Simulation summary

crystal	case	method	remark	result
amorphous SiO2 with 4.1 OH/nm²	reaction O-H* + Ru(tmm)(CO)3 → O-Ru(CO)3(tmm·H)* (Ru(tmm)(CO)3 = tricarbonyl(trimethylenemethane)ruthenium) at a full inhibitor layer of 2,2,6,6-tetramethyl-3,5-heptanedione (enol) (bound by Hthd + OH* → C11H19O2* + H2O; 1.4 per nm²), less one molecule per cell,, 1.45 nm² cell, gas at 10 Pa	transition-state theory on optB88-vdW//r2SCAN+rVV10	not checked against measurements; one patch of a glass that a learned potential made; the slab has a lower form; with estimated vibrations	activation energy for reaction out of the adsorbed state from the Arrhenius equation at 250 °C 0.95 eV; common logarithm of the forward reaction rate coefficient (per second, from the adsorbed state) at 250 °C 3.0; decadic logarithm of the reverse reaction rate constant, k in s⁻¹, at 250 °C 2.6; base-10 logarithm of the per-site forward rate in s⁻¹ at 250 °C, assuming no reverse reaction -1.5
amorphous Si3N4 with 4.3 NH2 and 4.3 NH per nm², carrying the product of Ru(dmbd)(CO)3 → Ru(dmbd)(CO)2* + CO	reaction Ru(dmbd)(CO)2* + H2 → Ru(dmbd)(CO)2(H2) (which leaves the surface), 1.16 nm² cell, gas at 10 Pa	transition-state theory on optB88-vdW//r2SCAN+rVV10	not checked against measurements; its edge-sharing tetrahedra may be unusually reactive; one patch of a glass that a learned potential made; the slab has a lower form	activation energy for reaction out of the adsorbed state from the Arrhenius equation at 250 °C 1.06 eV; common logarithm of the forward reaction rate coefficient (per second, from the adsorbed state) at 250 °C 2.9; decadic logarithm of the reverse reaction rate constant, k in s⁻¹, at 250 °C 9.4; Arrhenius activation energy for desorption of the gaseous product at 250 °C 0.67 eV; log10(k_des/s⁻¹) of the gaseous product at 250 °C 11.2; base-10 logarithm of the reactive sticking coefficient, 250 °C -10.1
amorphous HfO2 with 6.7 OH per nm², carrying the product of MoCl5 → MoCl4* + Cl*	reaction MoCl4* + H2 → MoHCl3* + HCl, 1.19 nm² cell, gas at 10 Pa	transition-state theory on r2SCAN+rVV10	not checked against measurements; one patch of a glass that a learned potential made	activation energy for reaction out of the adsorbed state from the Arrhenius equation at 250 °C 1.08 eV; log10 of the pre-exponential factor for the reaction from the adsorbed state in s⁻¹ at 250 °C 10.6; common logarithm of the forward reaction rate coefficient (per second, from the adsorbed state) at 250 °C 0.2; decadic logarithm of the reverse reaction rate constant, k in s⁻¹, at 250 °C 11.0; Arrhenius activation energy for desorption of the gaseous product at 250 °C 0.44 eV; base-10 logarithm of the Arrhenius A factor for release of the gaseous product from the surface, in s⁻¹, at 250 °C 15.1
amorphous Al2O3 with 7.2 OH/nm²	reaction C3H7Cl2Si* + H2 → C3H8Cl2Si + H* at a full inhibitor layer of trichloro(propyl)silane (bound by Si(nPr)Cl3 + H* → SiC3H7Cl2* + HCl; 2.7 per nm²), 1.11 nm² cell, gas at 10 Pa	transition-state theory on r2SCAN+rVV10	this method missed its lab check on layers' densities and losses; a higher saddle may lie on the way; one patch of a glass that a learned potential made; other bonds change too; the slab has a lower form	activation energy for reaction out of the adsorbed state from the Arrhenius equation at 250 °C 2.07 eV; log10 of the pre-exponential factor for the reaction from the adsorbed state in s⁻¹ at 250 °C 10.1; common logarithm of the forward reaction rate coefficient (per second, from the adsorbed state) at 250 °C -9.8; decadic logarithm of the reverse reaction rate constant, k in s⁻¹, at 250 °C 6.5; base-10 logarithm of the reactive sticking coefficient, 250 °C -22.2
bare W(110) slab	reaction MoOF4 → MoF4* + O* at a full inhibitor layer of acetic acid (bound by AcOH → C2H3O2* + ½ H2; 7.4 per nm²), less one molecule per cell,, 1.48 nm² cell, gas at 10 Pa	transition-state theory on rev-vdW-DF2//r2SCAN+rVV10	not checked against measurements; the inhibitors move aside, over an unknown barrier; with estimated vibrations	activation energy for reaction out of the adsorbed state from the Arrhenius equation at 400 °C 0.08 eV; common logarithm of the forward reaction rate coefficient (per second, from the adsorbed state) at 400 °C 12.7; decadic logarithm of the reverse reaction rate constant, k in s⁻¹, at 400 °C 9.5; base-10 logarithm of the per-site forward rate in s⁻¹ at 400 °C, assuming no reverse reaction 4.1
bare Ru(0001)	reaction [C7H5O]* + HfCl4 → Cl* + [C7H5O]HfCl3* at a full inhibitor layer of benzaldehyde (bound by benzaldehyde → C7H5O* + ½ H2; 2.5 per nm²), 1.57 nm² cell, gas at 10 Pa	transition-state theory on optB88-vdW//r2SCAN+rVV10	not checked against measurements; an unconfirmed saddle; with estimated vibrations	activation energy for reaction out of the adsorbed state from the Arrhenius equation at 250 °C 1.10 eV; common logarithm of the forward reaction rate coefficient (per second, from the adsorbed state) at 250 °C 2.5; decadic logarithm of the reverse reaction rate constant, k in s⁻¹, at 250 °C 2.4; base-10 logarithm of the per-site forward rate in s⁻¹ at 250 °C, assuming no reverse reaction 0.2